Task: estimate the MACE-MPA-0 (machine-learned potential) result for monoclinic InLiS [C2/m].
Answer: energy of formation -0.5 eV per atom

Task: estimate the PET-OMat-S (machine-learned potential) result for tetragonal Ti$_2$Ru$_4$IrAl$_3$ [P4mm].
Answer: energy of formation -0.8 eV per atom

Task: estimate the DFT-PBEsol result for Na2TaNbO6 [R-3].
Answer: energy of formation -2.6 eV per atom

Q: What does DFT (LDA) give for cubic palladium monosilicide (PdSi) [Pm$\bar{3}$m]?
A: The energy of formation is -0.3 eV per atom.
In the lab, PdSi (Pnma) shows a formation enthalpy of -54 kJ/mol.

Task: estimate the PBE+D3(BJ) result for ReMoS2Se2 [P3m1].
Answer: energy of formation -0.6 eV per atom

Q: What does PBE+U give for orthorhombic CaCoBO$_4$ [Ccc2]?
A: The energy of formation is -2.5 eV per atom.

Q: What does PET-OMat-S+D3(BJ) (machine-learned potential) give for orthorhombic TaNbP$_2$ [Imm2] (33% unlike-species pairs, Imm2 ordering)?
A: The energy of formation is -1.0 eV per atom.

Task: estimate the WC result for monoclinic Fe$_4$AsP [P2$_1$/m] (ferromagnetic) (remark: doubtful: it includes the strain energy of another functional's geometry).
Answer: energy of formation -0.3 eV per atom